{"compound": "SiHBr* → SiH* + Br* on the Mo/Si-terminated (110) surface of tetragonal MoSi2", "method": "harmonic transition-state theory on optB88-vdW//rev-vdW-DF2", "remark": "the same calculation in rev-vdW-DF2 missed its lab check on barriers", "lg(k_fwd/s⁻¹) at 200 °C": 11.4, "lg(k_fwd/s⁻¹) at 300 °C": 11.7, "lg(k_fwd/s⁻¹) at 400 °C": 11.9, "log10 of the reverse rate coefficient in s⁻¹ per surface site at 300 °C, for unit coverages of the reacting species": 7.0}
{"compound": "the reaction MoO2Cl2* + Al* → MoO2Cl* + AlCl* on Mo(111)", "method": "harmonic transition-state theory on optB88-vdW//rev-vdW-DF2", "remark": "the same calculation in rev-vdW-DF2 missed its lab check on barriers", "log10(k_f/s⁻¹) at 200 °C, per site at unit coverages": 7.1, "log10(k_f/s⁻¹) at 300 °C, per site at unit coverages": 8.1, "log10(k_f/s⁻¹) at 400 °C, per site at unit coverages": 8.8, "log10 of the reverse rate coefficient in s⁻¹ per surface site at 300 °C, for unit coverages of the reacting species": 4.8}
{"compound": "surface reaction CH2C(O)CHC(CH)O(ads) + O(ads) → CH2C(O)CHC(C)O(ads) + OH(ads) on Ru(0001)", "method": "harmonic transition-state theory on rev-vdW-DF2", "remark": "this method missed its lab check on barriers", "log10(k_f/s⁻¹) at 200 °C, per site at unit coverages": -1.6, "log10(k_f/s⁻¹) at 300 °C, per site at unit coverages": 1.0, "log10(k_f/s⁻¹) at 400 °C, per site at unit coverages": 2.8, "log10 of the reverse rate coefficient in s⁻¹ per surface site at 300 °C, for unit coverages of the reacting species": 5.2}
{"compound": "CH3(ads) → CH2(ads) + H(ads) on Si-terminated C54-phase TiSi2(111)", "method": "harmonic transition-state theory on rev-vdW-DF2", "remark": "this method missed its lab check on barriers", "lg(k_fwd/s⁻¹) at 200 °C": 4.6, "lg(k_fwd/s⁻¹) at 300 °C": 6.0, "lg(k_fwd/s⁻¹) at 400 °C": 7.0, "log10 of the reverse rate coefficient in s⁻¹ per surface site at 300 °C, for unit coverages of the reacting species": 8.6}
{"compound": "the reaction Al(CH3)2(Cp)* → Al(CH3)2* + (Cp)* on Al-terminated θ-CuAl2(001)", "method": "harmonic transition-state theory on optB88-vdW//rev-vdW-DF2", "remark": "the same calculation in rev-vdW-DF2 missed its lab check on barriers; DFT didn't follow the whole path", "lg(k_fwd/s⁻¹) at 200 °C": 12.0, "lg(k_fwd/s⁻¹) at 300 °C": 12.1, "lg(k_fwd/s⁻¹) at 400 °C": 12.2, "log10 of the reverse rate coefficient in s⁻¹ per surface site at 300 °C, for unit coverages of the reacting species": 8.4, "log₁₀ of the surface reaction probability per collision from the gas phase at 300 °C": 0.0}
{"compound": "surface reaction CH3N(CH2)NH2(ads) + O(ads) → CH3N(CH)NH2(ads) + OH(ads) on W(110)", "method": "harmonic transition-state theory on optB88-vdW//rev-vdW-DF2", "remark": "the same calculation in rev-vdW-DF2 missed its lab check on barriers", "log10(k_f/s⁻¹) at 200 °C, per site at unit coverages": -0.3, "log10(k_f/s⁻¹) at 300 °C, per site at unit coverages": 2.1, "log10(k_f/s⁻¹) at 400 °C, per site at unit coverages": 3.7, "log10 of the reverse rate coefficient in s⁻¹ per surface site at 300 °C, for unit coverages of the reacting species": 7.1}
{"compound": "dissociation of adsorbed Ru(PF3)2 into adsorbed Ru(PF3) and adsorbed PF3 on the Ru/Si-terminated (110) surface of CsCl-type RuSi", "method": "harmonic transition-state theory on RPBE//rev-vdW-DF2", "remark": "an earlier saddle may be higher", "lg(k_fwd/s⁻¹) at 200 °C": -0.6, "lg(k_fwd/s⁻¹) at 300 °C": 1.8, "lg(k_fwd/s⁻¹) at 400 °C": 3.4, "log10 of the reverse rate coefficient in s⁻¹ per surface site at 300 °C, for unit coverages of the reacting species": 3.8}
{"compound": "COOH(ads) → CO(ads) + OH(ads) on mixed-terminated (Co/Si) CoSi2(110)", "method": "harmonic transition-state theory on rev-vdW-DF2", "remark": "this method missed its lab check on barriers; the saddle is mainly another motion than the bond's breaking", "lg(k_fwd/s⁻¹) at 200 °C": 4.8, "lg(k_fwd/s⁻¹) at 300 °C": 6.4, "lg(k_fwd/s⁻¹) at 400 °C": 7.5, "log10 of the reverse rate coefficient in s⁻¹ per surface site at 300 °C, for unit coverages of the reacting species": -5.1}
{"compound": "the reaction cyclo[CCCCHCHCH]* → CCHCHCHCC* on Rh(211)", "method": "harmonic transition-state theory on r²SCAN+rVV10//rev-vdW-DF2", "remark": "the same calculation in rev-vdW-DF2 missed its lab check on barriers; the barrier may be too low, as DFT didn't follow the whole path; the slab's lower magnetic state isn't used", "lg(k_fwd/s⁻¹) at 200 °C": 8.1, "lg(k_fwd/s⁻¹) at 300 °C": 8.9, "lg(k_fwd/s⁻¹) at 400 °C": 9.5, "log10 of the reverse rate constant in s⁻¹ at 300 °C": 2.2}
{"compound": "reaction Si(CH3)(N(C(CH3)(NCH3))(CH3))* → SiN(C(CH3)(NCH3))(CH3)* + CH3* on Cu(111)", "method": "harmonic transition-state theory on RPBE//rev-vdW-DF2", "lg(k_fwd/s⁻¹) at 200 °C": -1.2, "lg(k_fwd/s⁻¹) at 300 °C": 1.2, "lg(k_fwd/s⁻¹) at 400 °C": 2.9, "log10 of the reverse rate coefficient in s⁻¹ per surface site at 300 °C, for unit coverages of the reacting species": 7.4}
{"compound": "SiH3SiH(ads) → SiH3(ads) + SiH(ads) on mixed-terminated (Co/Si) CoSi(100)", "method": "harmonic transition-state theory on r²SCAN+rVV10//rev-vdW-DF2", "remark": "the same calculation in rev-vdW-DF2 missed its lab check on barriers; the slab's lower magnetic state isn't used", "lg(k_fwd/s⁻¹) at 200 °C": 9.2, "lg(k_fwd/s⁻¹) at 300 °C": 9.9, "lg(k_fwd/s⁻¹) at 400 °C": 10.3, "log10 of the reverse rate coefficient in s⁻¹ per surface site at 300 °C, for unit coverages of the reacting species": 10.8}
{"compound": "the reaction CHCO* → CHC* + O* on Ni(111)", "method": "harmonic transition-state theory on r²SCAN+rVV10//rev-vdW-DF2", "remark": "the same calculation in rev-vdW-DF2 missed its lab check on barriers", "lg(k_fwd/s⁻¹) at 200 °C": -6.0, "lg(k_fwd/s⁻¹) at 300 °C": -2.8, "lg(k_fwd/s⁻¹) at 400 °C": -0.5, "log10 of the reverse rate coefficient in s⁻¹ per surface site at 300 °C, for unit coverages of the reacting species": -4.0}